Task: estimate the DFT-r2SCAN result for the lanthanum zinc oxide La₃ZnO₆ [Cmc2₁, orthorhombic].
Answer: first-neighbor distance r(Zn–O) 1.90 angstrom and first-neighbor distance r(La–O) 2.36 angstrom

Q: What does r2SCAN+rVV10 give for C8H11N3O4 [P21]?
A: The first-neighbor distance r(H–N) is 1.01 angstrom, the first-neighbor distance r(H–O) is 1.06 angstrom, the first-neighbor distance r(C–H) is 1.08 angstrom, the first-neighbor distance r(C–O) is 1.23 angstrom and the first-neighbor distance r(C–N) is 1.34 angstrom.

Task: estimate the DFT-r2SCAN result for Ba₂Au₆ZnAl intermetallic [R-3m, rhombohedral].
Answer: first-neighbor distance r(Au–Al) 2.51 angstrom, first-neighbor distance r(Au–Zn) 2.59 angstrom and first-neighbor distance r(Ba–Au) 3.49 angstrom

Q: What does DFT-r2SCAN give for the francium sodium lead fluoride Fr₂NaPbF₆ [Fm-3m, cubic]?
A: The first-neighbor distance r(Pb–F) is 2.26 angstrom, the first-neighbor distance r(Na–F) is 2.35 angstrom and the first-neighbor distance r(Fr–F) is 3.26 angstrom.